Computed values

Within DFT (LDA), a sheet of HfSnS4 (#12) (layer number N = 1) is found to have a calculated minimum vertical band gap of 0.845 eV.

Within optB88-vdW, HfZrC2 (#166) (+1% in-plane biaxial strain, (0001)-oriented (pseudocubic {111})) is found to have a density of states N(E) averaged over approximately E_F ± 0.4 eV of 0.153 states/eV per atom.

Sn2GeSi5 (#160) was studied in DFT-PBE (remark: doubtful: it includes the strain energy of another functional's geometry), where its heat of formation equals 0.1 eV per atom.

Within DFT-PBE, a (010) slab of HfPtSi2 (#31) (slab thickness = 22.8 Å) is found to have a density of states N(E) averaged over approximately E_F ± 0.2 eV of 0.362 states/eV per atom.

Within PET-OMAD-S+D3(BJ) (machine-learned potential), Mg3ZnCd4S8 (#6) is found to have a Voigt–Reuss–Hill shear modulus of 16.69 GPa, an E_VRH of 46.06 GPa, a maximum phonon frequency at Γ (simulation cell) of 388.9 1/cm, a ΔH_mix relative to Mg3Zn5S8 (Pm) and Mg3Cd5S8 (Pm) of 5.869 meV per atom, a Poisson's ratio (Hill) of 0.380 and a longitudinal sound velocity v_l (polycrystalline) of 4.707 km/s.

A (110) slab of B2 CoFe (#221) (slab thickness = 16.1 Å) was studied in EAM (force field), where its γ_surf equals 1.8 J m-2.

The (100) surface of HfTiSi2 (Pmn21) (5.5 Å film) was studied in PW91, where its density of states N(E) averaged over approximately E_F ± 0.2 eV equals 0.531 states/eV per atom.

A (100) slab of PtNiGe2 (#31) (slab thickness = 3.6 Å) was studied in SevenNet-0 (machine-learned potential), where its γ_surf equals 0.8 J m-2.